formula, space group, case, functional, mean distance to the nearest neighbour [Å], distance between the film's outermost nuclei [Å], shortest distance between two atoms [Å]
Cu2SiSe3 (100) surface, Cmc2_1, t_film = 5.7 Å, DFT-HSE06, 2.297, 3.939, 2.236
Y4CoAg (001) surface, C2/c, t_film = 11.6 Å, DFT-PBEsol, 2.705, 10.87, 2.508
Tl5Br4I (110) surface, I4/mmm, t_film = 10.0 Å, DFT-r2SCAN, 3.280, 6.985, 3.244
germanium ditelluride (001) surface, C2/c, t_film = 11.5 Å, DFT-r2SCAN, 2.605, 9.576, 2.573